DFT results

HSE06 run on Sn3Sc2Se6 in P-31m finished: theoretical E_g (direct) = 1.188 eV